Computed values

TaFe2Ni2Zn (P-4m2), 2 + 2 superlattice | DFT (r2SCAN) (remark: doubtful) | orbital moment of the most magnetic element: 0.056 μB
Mn2AlIn (No. 123) | DFT (r2SCAN) (remark: doubtful) | orbital moment of the most magnetic element: 0.011 μB